DFT results

the reaction SiBr4* → SiBr3* + Br* on Si-terminated tetragonal MoSi2(112) | harmonic transition-state theory on rev-vdW-DF2 (remark: this method missed its lab check on barriers) | log10(k1/s⁻¹), forward step, T = 200 °C: 9.7 | log10(k1/s⁻¹), forward step, T = 300 °C: 10.3 | log10(k1/s⁻¹), forward step, T = 400 °C: 10.8 | log10(k_rev/s⁻¹) at 300 °C, per site at unit coverages: -4.2 | log10 of the reaction probability per incident gas molecule at 300 °C: -2.0
substitutional Ni on Al sites at the Σ27 (1 -4 1)/(-11 -4 5) asymmetric grain boundary (35.4°) of CsCl-type NiAl, lowest-energy candidate structure, antisites per unit area: 1.92 nm⁻² | r²SCAN (remark: not checked against measurements) | mean segregation energy E_seg per antisite atom referenced to a substitutional site in bulk NiAl (negative = favorable): -0.73 eV
gaseous CdH2⁻, doublet, anion of: cadmium dihydride | ωB97X-D3(BJ) (remark: the ion is at best metastable) | stockholder (Hirshfeld) charge on Cd: -0.46 e | partial charge per H atom (Hirshfeld): -0.27 e | Cd Hirshfeld spin population: 0.87 | unpaired spin population on each hydrogen from Hirshfeld analysis: 0.07
gaseous MoMeF5, name: pentafluoro(methyl)molybdenum | ωB97M-V//ωB97X-D3(BJ) | energy change on relaxation and rearrangement of the cation after vertical ionization: -3.61 eV | energy change of the anion on relaxation from the neutral geometry: -0.52 eV
Ni(111) with adsorbed CH₂CHOH | rev-vdW-DF2 | closest C(ads)–Ni(surf) contact: 2.00 Å | max. C-H bond length (adsorbate): 1.13 Å | length of the C–C bond in the adsorbed state: 1.45 Å | d(C–O) in the adsorbate: 1.36 Å | d(O–H) in the adsorbate: 0.99 Å
dissociative electron attachment to gas-phase CBr₂I₂ yielding CBrI₂⁻ + Br | r²SCAN-D4//ωB97X-D3(BJ) (remark: not checked against measurements) | thermochemical onset at 0 K: -0.35 eV
wurtzite Al0.75Sc0.25N with Ca on 2.08% of the cation sites and Hf on 2.08% of the cation sites, stress-free, one quasi-random Al34Sc12HfCaN48 cell, uniform polarization reversal through the layered hexagonal structure | LDA (remark: the same calculation in r2SCAN+rVV10 missed its lab check; real films switch at far lower fields) | Ec,int from the path's maximum slope, forward direction: 12.5 MV/cm | homogeneous-switching coercive field from the path's steepest slope, backward: 11.5 MV/cm
amorphous SiO2 with 4.1 OH per nm², N atom (in C6H16NSi; bonded to 2 C and Si; accepting an H bond from O) of the adsorbed product of the step O-H* + SiMe3(NEt2) → O-SiMe2(NEt2)* + CH4, coverage 0.69 per nm² | PBEsol ΔSCF on r²SCAN+rVV10 geometries (remark: not checked against measurements; one small patch, and a learned potential made the glass; the surface is metastable, as it has a lower form; the product may have lower forms) | core-level N 1s binding-energy shift (relative to N bonded to 2 C and Si in gaseous SiMe3(NEt2)): 0.67 eV
amorphous InGaZnO4 of low density (5.24 g/cm³), In atom (neighbours O at 1.98, 2.05, 2.11 and 2.20 Å; nearest metal Zn at 3.26 Å; 2.74 Å from the defect) at interstitial H (charge 0; as H on metal; nearest metals Zn at 1.8 Å, In at 2.7 Å, In at 3.0 Å, Zn at 3.4 Å and Zn at 3.5 Å) | r²SCAN (remark: a learned potential made the glass; this method's Ga and In couplings were 30 to 70% too small in two measured radicals; the isotropic part lacks core polarization; this form is never the stable one in HSE06) | isotropic hyperfine parameter a for In-115: -68.1 MHz | principal ¹¹⁵In hyperfine coupling constant of least magnitude: -66.7 MHz | intermediate-magnitude principal value of the ¹¹⁵In hyperfine tensor: -67.4 MHz | ¹¹⁵In HFCC (largest-magnitude principal component): -70.2 MHz
a Si vacancy near the interface of pseudomorphic Si0.75Ge0.25 on Si(001), 0.7 Å into the Si from interface 1, at a site bonded to 4 Si | HSE06 (remark: one site in one model; one charge is only metastable; a nearby site is lower; a lower state of another sort isn't counted; this method missed its lab check) | vertical transition level relative to the valence band maximum of Si₀.₇₅Ge₀.₂₅, q = +2 → +1: -0.06 eV | structural relaxation energy after vertical charging, q = +2 to q = +1: 0.16 eV | mass-weighted distortion ΔQ (+2/+1): 4.6 amu^½ Å
SiO2 on diamond(111), mean line of the regular C atoms inside the diamond in a stack | PBEsol on HSE06 geometries (remark: one small model of the interface) | std. dev. over atoms of the initial-state C 1s BE shift: 0.03 eV
amorphous 1:1:2 indium-gallium-zinc oxide, Zn atom (neighbours O at 1.82, 1.89 and 1.95 Å; nearest metal Zn at 2.68 Å; 3.0 Å from the defect) at an O vacancy (charge +2; the missing O was bonded to 2 In and 2 Zn; nearest metals Zn at 2.0 Å, In at 2.4 Å, In at 2.4 Å, Zn at 3.0 Å and Ga at 3.4 Å) | r²SCAN (remark: not checked against measurements; a learned potential made the glass; includes a lasting rearrangement of the glass; without the cell's charged background, about 0.2 eV higher per unit of positive charge; with the core hole its sign may differ) | initial-state zinc 1s core-electron binding energy minus its mean value in the film without defects: 0.93 eV | initial-state ΔBE(Zn 1s) vs. the same atom without the defect: 1.53 eV
Cu at the (11-23)[1-100] symmetric tilt grain boundary in hcp Ru, areal solute density 1.21 atoms/nm² | r²SCAN (remark: this method missed its lab check) | solute segregation energy from its most stable site in bulk Ru to the most favourable segregation site (negative for exothermic segregation): -0.69 eV
amorphous Si3N4 with 4.3 NH2 and 4.3 NH per nm², reaction C6H5S* + H* → PhSH at a full inhibitor layer of benzenethiol (bound by PhSH + NH2* → C6H5S* + NH3; 3.4 per nm²), 1.16 nm² cell | transition-state theory on optB88-vdW//r²SCAN+rVV10 (remark: r2SCAN+rVV10 missed its lab check on layers' densities and losses; from a constrained structure, not a true saddle; its edge-sharing tetrahedra may be unusually reactive; one patch of a glass that a learned potential made; the loss may only thin the layer; the slab has a lower form; with estimated vibrations) | log₁₀ of the net reaction rate per surface site (s⁻¹) at 150 °C, side reactions ignored: -24.6 | log₁₀ of the net reaction rate per surface site (s⁻¹) at 250 °C, side reactions ignored: -16.3 | log₁₀ of the net reaction rate per surface site (s⁻¹) at 350 °C, side reactions ignored: -10.7 | log₁₀ of the net reaction rate per surface site (s⁻¹) at 450 °C, side reactions ignored: -6.7
antiperovskite Ti₃AlC, structure optimized with r2SCAN | PBEsol + Boltzmann transport with a constant mean free path (remark: not checked against measurements; the lattice has imaginary phonons at 295 K in one or more functionals) | transverse ordinary magnetoresistance Δρ/ρ0 (three-axis mean, B × mean free path = 100 T·nm): 0.23 % | transverse ordinary magnetoresistance Δρ/ρ0 (three-axis mean, B × mean free path = 1000 T·nm): 15 % | orbital LMR at B × MFP = 100 T nm (mean of three axes): 0.026 % | orbital LMR at B × MFP = 1000 T nm (mean of three axes): 1.0 %
hydrogenated amorphous SiCN with 39 atomic percent hydrogen (simulated as Si₃₆N₂₂C₂₈H₅₄), reaction Si-C + HF → Si-F + H-C of one molecule with one Si-C bond, for one 1.89 Å bond chosen to give a low-energy product, with 1 H, 1 N and 2 C around the Si under attack and 1 H plus 3 Si around the leaving C, at 90°, 110° and 146° to the bond | r²SCAN+rVV10 (remark: barely checked against measurements; the glass is a bond-switching model; probably about 0.2 eV too low, to judge by coupled cluster on molecules) | transition-state energy relative to the gas-phase molecule and pristine glass: 0.61 eV | transition-state energy above the molecule's lowest state beside the bond: 0.99 eV
gas-phase protolysis RhCp(CO)2 + N2H4 → Rh(NH2NH)(CO)2 + CpH | r²SCAN-D4//ωB97X-D3(BJ) (remark: the same calculation in ωB97M-V missed its lab check on transition metals' reaction enthalpies) | heat of reaction ΔH at 298 K: 78.1 kJ mol⁻¹
Cl-terminated Si₀.₅Ge₀.₅(001)-(2×1), pseudomorphically strained to Si (−2.0%), reaction GeH4(g) + Cl* → H* + GeH3Cl(g) (exchange with a surface group; the two bonds swap partners) at a surface Si atom, 2.36 nm² supercell | r²SCAN+rVV10 (remark: one random arrangement of the alloy) | zero-point energy correction to the activation energy from the adsorbed state: 0.00 eV | zero-point vibrational energy (ZPVE) correction to the TS energy, relative to the separated reactants: 0.02 eV | zero-point vibrational energy (ZPVE) correction to the adsorption energy of the reactant before it reacts: 0.02 eV | difference in zero-point energy between the separated products and the separated reactants (products minus reactants): 0.03 eV
La-substituted AlN in the layered hexagonal phase, kept flat, with La at 8.33% cation-site occupancy, in-plane cell vectors of the wurtzite phase's (0001) plane scaled by -1% biaxial strain, one special quasi-random Al₄₄La₄N₄₈ cell | PBEsol (remark: not checked against measurements) | unit-cell parameter a: 3.155 Å | cell parameter c: 4.841 Å
dissociative electron attachment to gas-phase CHFBr₂ yielding CHBr₂⁻ + F | PBE0-D3(BJ)//ωB97X-D3(BJ) (remark: not checked against measurements) | thermochemical onset at 0 K: 2.94 eV
Cl-terminated Si(100)-(2×1), one Cl per dimer atom, etch step (*Si)2GeCl2 + HCl(g) → (*Si)GeCl3 + *SiH (HCl breaking the Ge-Si back bond; once the site has reacted with 1 Cl2; Ge in place of the reacting Si atom), 1.18 nm² supercell | transition-state theory on rev-vdW-DF2//r²SCAN+rVV10 (remark: r2SCAN+rVV10 missed its lab check on barriers; a lower path may exist; includes the strain of a crowded layer) | log10 of the rate per empty site in s⁻¹ for gas-phase reactant at 1 Torr crossing the barrier at 25 °C: -19.0 | log10 of the rate per empty site in s⁻¹ for gas-phase reactant at 1 Torr crossing the barrier at 250 °C: -9.8 | log10 of the rate per empty site in s⁻¹ for gas-phase reactant at 1 Torr crossing the barrier at 600 °C: -4.8 | log10 k_ads→TS (s⁻¹) at 25 °C, adsorbed state as reactant: -14.4 | log10 k_ads→TS (s⁻¹) at 250 °C, adsorbed state as reactant: -3.5 | log10 k_ads→TS (s⁻¹) at 600 °C, adsorbed state as reactant: 2.2
elementary step SiN* → N* + Si* on the Si-terminated CoSi₂(111) slab | RPBE//rev-vdW-DF2 (remark: the surface itself rearranges) | activation energy from the adsorbed reactant: 1.02 eV
single Al adatom at an A-type step on Al(111) with 50% Si in the edge row, at every other site | PBEsol (remark: the same calculation in r2SCAN+rVV10 missed its lab check on barriers; the adatom is metastable, as it's lower once it enters or rearranges the surface; the added element's arrangement is assumed) | upper-terrace diffusion barrier (hopping): 0.053 eV | hopping activation energy along the base of the step: 0.436 eV | interlayer hopping barrier Ea, upper step edge → lower terrace: 0.359 eV | ΔEES for the hopping mechanism, ETS(descent) − ETS(terrace): 0.131 eV | energy barrier for an adatom at the upper step edge to descend by exchange with a step-edge atom: 0.013 eV | Ehrlich–Schwöbel barrier via atomic exchange (saddle-point energy at the step minus that on the terrace): -0.214 eV
dissociative electron attachment to gas-phase RhOF₂ yielding RhF₂⁻ + O | r²SCAN-D4//ωB97X-D3(BJ) (remark: not checked against measurements) | thermochemical onset at 0 K: 1.24 eV